First-principles data

At the r2SCAN level, a (001)-oriented surface of Nb$_{3}$Ti$_{2}$N$_{5}$ (space group C2/m) (4.8 Å film) shows an average nearest-neighbor distance of 2.025 Å, a separation of the film's two opposite outermost atomic planes of 3.958 Å and a smallest interatomic separation of 1.977 Å.

At the HSE06+D3 level, a nanosheet of GaInSTe (space group P-3m1) (3 layers) shows an average nearest-neighbor distance of 2.571 Å, a height difference Δz between the highest and lowest atoms of 22.04 Å and an average interlayer distance d of 8.472 Å.

At the r2SCAN+D3(BJ) level, a nanosheet of Cu$_{2}$STe (space group P4mm) (1 layer) shows an average nearest-neighbor distance of 2.360 Å, a height difference Δz between the highest and lowest atoms of 3.337 Å and a unit-cell parameter a of 3.594 Å.

At the r2SCAN level, the (001) surface of Pd6Au2Ag (space group C2/m) (7.9 Å film) shows an average nearest-neighbor distance of 2.705 Å, a separation of the film's two opposite outermost atomic planes of 6.860 Å and a smallest interatomic separation of 2.685 Å.

At the r2SCAN level, a (101)-oriented surface of TiMg (space group P4/nmm) (13.7 Å film) shows an average nearest-neighbor distance of 2.806 Å, a separation of the film's two opposite outermost atomic planes of 12.43 Å and a smallest interatomic separation of 2.656 Å.

At the HSE06 level, a (010)-oriented surface of CdMgS$_{2}$ (space group Pmc2$_{1}$) (21.1 Å film) shows an average nearest-neighbor distance of 2.457 Å, a separation of the film's two opposite outermost atomic planes of 19.05 Å and a smallest interatomic separation of 2.400 Å.

At the r2SCAN level, a (100)-oriented surface of Al$_{2}$Y$_{4}$O (space group I4/mmm) (4.5 Å film) shows an average nearest-neighbor distance of 2.607 Å, a separation of the film's two opposite outermost atomic planes of 2.941 Å and a smallest interatomic separation of 2.291 Å.

At the r2SCAN level, the (10-10) surface of Zr3Pt2AuAl3 (space group P-62m) (5.9 Å film) shows an average nearest-neighbor distance of 2.619 Å, a separation of the film's two opposite outermost atomic planes of 4.576 Å and a smallest interatomic separation of 2.506 Å.

At the r2SCAN level, a (110)-oriented surface of Heusler AlPd$_{2}$Ti (15.3 Å film) shows an average nearest-neighbor distance of 2.639 Å, a separation of the film's two opposite outermost atomic planes of 13.22 Å and a smallest interatomic separation of 2.563 Å.

At the r2SCAN level, the (110) surface of IrCoGe2 (space group Fm-3m) (4.2 Å film) shows an average nearest-neighbor distance of 2.553 Å, a separation of the film's two opposite outermost atomic planes of 2.304 Å and a smallest interatomic separation of 2.550 Å.

At the HSE06 level, a (100)-oriented surface of Al$_{2}$Ga$_{4}$AsSb$_{5}$ (space group C2) (6.4 Å film) shows an average nearest-neighbor distance of 2.582 Å, a separation of the film's two opposite outermost atomic planes of 4.803 Å and a smallest interatomic separation of 2.473 Å.

At the r2SCAN level, a (001)-oriented surface of MoNb$_{2}$ (space group I4/mmm) (14.6 Å film) shows an average nearest-neighbor distance of 2.748 Å, a separation of the film's two opposite outermost atomic planes of 12.83 Å and a smallest interatomic separation of 2.705 Å.